P2 Rh1 S3 Y6 in C2/m by r2SCAN => volume 22.2 Å³/atom
K1 Li2 P1 S4 in I4̄2m by r2SCAN => volume 21.4 Å³/atom